{"formula": "cubic Ga6La2Mn", "sg": "Fm-3m", "xc": "r2SCAN", "Im ε_inter at ħω = 3 eV": 13, "Im ε_inter at ħω = 5 eV": 10}